Computed values

| formula | space group | case | method | remark | result |
|---|---|---|---|---|---|
| Be1 Cd1 Te2 | #122 | F dopant on a Te site (F$_{\mathrm{Te}}$) | r2SCAN+rVV10 with HSE06 band edges | - | zero phonon line (electron capture at charge +1) 1.41 eV; relaxation energy (electron capture at charge +1) 0.94 eV; mean phonon energy (electron capture at charge +1) 13 meV; lower bound on the Huang Rhys factor (electron capture at charge +1) 74.0; classical barrier to nonradiative capture (electron capture at charge +1) 0.06 eV |
| Cs2Mn(SO4)2·6H2O | P21/c | (10-2) surface, ending in H over H and H, from the bulk band edges | HSE06 | - | electron affinity 0.46 eV |
| Cu1 S7 Sn1 Tb3 | #173 | Sn vacancy (V$_{\mathrm{Sn}}$) | r2SCAN with HSE06 band edges | 4f levels left out | transition level above valence band (0/-2) 1.27 eV; transition level below conduction band (0/-2) 1.29 eV; transition level above valence band (-2/-4) 1.75 eV; transition level below conduction band (-2/-4) 0.82 eV |
| Cu1 La2 S4 | #14 | - | r2SCAN | - | nearest neighbours (S–S) 2.11 Å; nearest neighbours (Cu–S) 2.22 Å; nearest neighbours (La–S) 2.87 Å |
| Au2 Ga2 Sr1 | #129 | (001) surface, Ga-terminated, with 2 Au beneath | r2SCAN | - | work function 4.32 eV |
| orthorhombic MnCoSi | - | - | r2SCAN | - | magnetisation 1.28 T; spin polarisation at Fermi level 1 % |
| (10-10) beta-ThNa2F6 surface | - | F termination above Na | r2SCAN | - | surface energy 0.32 J/m2 |
| In$_{2}$O$_{3}$ (indium oxide) | #206 | diffusion of interstitial W, bixbyite, q=+4 | r2SCAN | In r2SCAN a form with the displaced host atom further from the guest, or the host further rearranged, lies up to 1.2 eV below the lowest compact form; If the spin changes on the way, to 2 unpaired electrons, the barrier in r2SCAN could be as low as 1.58 eV; If the spin changes on the way, to 2 unpaired electrons, the barrier in HSE06 could be as low as 1.50 eV | migration barrier (in all three dimensions) 1.94 eV |